We ran DFT (r2SCAN) on an O atom (bonded to 1 In and 2 Ga; 3.21 Å from the defect) at an O vacancy holding one H (charge +1; as H on metal; the missing O was bonded to 3 In and 1 Ga; nearest metals Ga at 1.7 Å, In at 2.3 Å, In at 2.6 Å, In at 2.7 Å and In at 3.3 Å) in amorphous In-Ga-Zn oxide (In:Ga:Zn = 3:1:1) (remark: such values missed their lab check; a learned potential made the glass) and found that its ¹⁷O quadrupolar coupling constant C_Q is 4.87 MHz and its ηQ is 0.66.

We ran DFT (r2SCAN) on an O atom (bonded to 1 In and 2 Ga; 3.23 Å from the defect) at interstitial H (charge -1; as H on metal; nearest metals Ga at 1.7 Å, Ga at 1.7 Å, Ga at 2.8 Å, Ga at 3.1 Å and Zn at 3.3 Å) in amorphous In-Ga-Zn-O (In:Ga:Zn = 2:1:1) (remark: such values missed their lab check; a learned potential made the glass; usually not the lowest form at this charge) and found that its ¹⁷O quadrupolar coupling constant C_Q is 5.29 MHz and its ηQ is 0.76.

When an O atom (bonded to 2 In and 1 Ga at 1.81 to 2.20 Å) in amorphous In-Ga-Zn-O (In:Ga:Zn = 4:1:1) (pristine structure from quench run 3) is calculated with LAK on r²SCAN geometries (remark: such values missed their lab check; a learned potential made the glass), the ¹⁷O quadrupolar coupling constant C_Q is -3.32 MHz.

We ran HSE06 on r²SCAN geometries on an O atom (bonded to 4 Ga; 2.58 Å from the defect) at interstitial H (charge -1; as H on metal; nearest metals Ga at 1.5 Å, Ga at 1.9 Å, Ga at 2.9 Å, Ga at 3.2 Å and Ga at 3.3 Å) in amorphous Ga2O3 (remark: such values missed their lab check; a learned potential made the glass; usually not the lowest form at this charge) and found that its ¹⁷O quadrupolar coupling constant C_Q is -2.38 MHz.

When an O atom (bonded to 3 In and 1 Zn; 2.81 Å from the defect) at an O vacancy holding one H (charge +1; as H on metal; the missing O was bonded to 2 In and 1 Zn; nearest metals In at 2.0 Å, In at 2.1 Å, Zn at 2.2 Å, Zn at 3.1 Å and Ga at 3.2 Å) in amorphous InGaZnO4 of low density (5.24 g/cm³) is calculated with HSE06 on r²SCAN geometries (remark: such values missed their lab check; a learned potential made the glass), the ¹⁷O quadrupolar coupling constant C_Q is 2.43 MHz.

We ran HSE06 on r²SCAN geometries on an O atom (bonded to 2 In and 1 Ga; 2.06 Å from the defect) at an O vacancy holding two H (charge +2; as one H on metal and a hydroxyl; the missing O was bonded to 3 In and 1 Ga; nearest metals In at 2.1 Å, Ga at 2.1 Å, In at 2.4 Å, In at 2.6 Å and In at 3.3 Å) in amorphous indium-gallium oxide (2:1 In:Ga) (remark: such values missed their lab check; a learned potential made the glass) and found that its ¹⁷O quadrupolar coupling constant C_Q is 5.51 MHz.

We ran DFT (r2SCAN) on an O atom (bonded to 2 Ga and 1 Zn; to 2 Ga and 2 Zn without the defect; 3.21 Å from the defect) at an O vacancy (charge +2; the missing O was bonded to 1 In, 2 Ga and 1 Zn; nearest metals Ga at 1.9 Å, Ga at 2.2 Å, Zn at 2.3 Å, In at 2.7 Å and Ga at 3.0 Å) in amorphous In-Ga-Zn oxide (In:Ga:Zn = 2:3:1) (remark: such values missed their lab check; a learned potential made the glass) and found that its ¹⁷O quadrupolar coupling constant C_Q is 6.10 MHz and its ηQ is 0.27.

We ran LAK on r²SCAN geometries on an O atom (bonded to 2 Ga and 1 Zn; 1.76 Å from the defect) at interstitial H (charge -1; as a hydroxyl; nearest metals Ga at 2.4 Å, Ga at 2.5 Å, Zn at 2.5 Å, Ga at 2.7 Å and Ga at 2.9 Å) in amorphous Ga-Zn oxide (Ga:Zn = 1:1) (remark: such values missed their lab check; a learned potential made the glass; metals trap two of the electrons, and in HSE06 such forms are almost never as stable as charge +1; includes a lasting rearrangement of the glass) and found that its ¹⁷O quadrupolar coupling constant C_Q is -3.50 MHz.

When an O atom (bonded to 1 In, 1 Ga and 2 Zn at 2.01 to 2.19 Å) in amorphous In-Ga-Zn oxide (In:Ga:Zn = 1:3:6) (defect-free, quenched sample 2) is calculated with r²SCAN with semicore states (remark: such values missed their lab check; a learned potential made the glass; the sign means little, as η is near 1), the ¹⁷O quadrupolar coupling constant C_Q is 2.70 MHz.

When an O atom (bonded to 2 In, 1 Ga and 1 Zn; 2.93 Å from the defect) at an O vacancy (charge +2; the missing O was bonded to 2 In, 1 Ga and 1 Zn; nearest metals Zn at 2.0 Å, In at 2.3 Å, In at 2.4 Å, Ga at 2.5 Å and Ga at 2.7 Å) in amorphous In-Ga-Zn-O (In:Ga:Zn = 4:2:3) is calculated with LAK on r²SCAN geometries (remark: such values missed their lab check; a learned potential made the glass), the ¹⁷O quadrupolar coupling constant C_Q is 2.81 MHz.

We ran LAK on r²SCAN geometries on an O atom (bonded to 2 In and 2 Zn; 3.09 Å from the defect) at an O vacancy (charge 0; the missing O was bonded to 2 In and 2 Zn; nearest metals Zn at 2.1 Å, In at 2.3 Å, Zn at 2.3 Å, In at 2.5 Å and Zn at 2.9 Å) in amorphous In-Ga-Zn-O (In:Ga:Zn = 5:1:6) (remark: such values missed their lab check; a learned potential made the glass; it may ionize in a larger cell) and found that its ¹⁷O quadrupolar coupling constant C_Q is -2.97 MHz.

We ran DFT (r2SCAN) on an O atom (bonded to 3 Ga; 3.18 Å from the defect) at an O vacancy holding one H (charge -1; as H on metal; the missing O was bonded to 3 Ga; nearest metals Ga at 2.1 Å, Ga at 2.2 Å, Ga at 2.3 Å, Ga at 3.1 Å and Ga at 3.7 Å) in amorphous indium-gallium oxide (1:5 In:Ga) (remark: such values missed their lab check; a learned potential made the glass; metals trap two of the electrons, and in HSE06 such forms are almost never as stable as charge +1; includes a lasting rearrangement of the glass) and found that its ¹⁷O quadrupolar coupling constant C_Q is 4.88 MHz and its ηQ is 0.34.

We ran HSE06 on r²SCAN geometries on an O atom (bonded to 1 In, 1 Ga and 2 Zn; 3.57 Å from the defect) at interstitial H (charge -1; as a hydroxyl; nearest metals Zn at 2.4 Å, In at 2.7 Å, In at 2.8 Å, Ga at 2.8 Å and Ga at 3.0 Å) in amorphous In-Ga-Zn oxide (In:Ga:Zn = 1:3:2) (remark: such values missed their lab check; a learned potential made the glass; it may ionize in a larger cell; metals trap two of the electrons, and in HSE06 such forms are almost never as stable as charge +1; the sign means little, as η is near 1) and found that its ¹⁷O quadrupolar coupling constant C_Q is -2.42 MHz.

We ran HSE06 on r²SCAN geometries on an O atom (bonded to 1 In and 2 Ga at 1.82 to 2.24 Å) in amorphous In-Ga-Zn-O (In:Ga:Zn = 2:2:1) (pristine structure from quench run 2) (remark: such values missed their lab check; a learned potential made the glass) and found that its ¹⁷O quadrupolar coupling constant C_Q is 4.69 MHz.

When an O atom (bonded to 2 In and 1 Ga; 2.71 Å from the defect) at interstitial H (charge +1; as a hydroxyl; nearest metals In at 2.6 Å, Ga at 2.8 Å, In at 2.8 Å, Ga at 3.0 Å and Ga at 3.0 Å) in amorphous indium-gallium oxide (1:1 In:Ga) is calculated with LAK on r²SCAN geometries (remark: such values missed their lab check; a learned potential made the glass), the ¹⁷O quadrupolar coupling constant C_Q is 3.75 MHz.

When an O atom (bonded to 2 In and 2 Zn; 3.33 Å from the defect) at an O vacancy (charge 0; the missing O was bonded to 1 In and 3 Zn; nearest metals In at 1.7 Å, Zn at 1.7 Å, Zn at 1.7 Å, Zn at 2.6 Å and Zn at 3.3 Å) in amorphous indium-zinc oxide (1:1 In:Zn) is calculated with LAK on r²SCAN geometries (remark: such values missed their lab check; a learned potential made the glass), the ¹⁷O quadrupolar coupling constant C_Q is 1.36 MHz.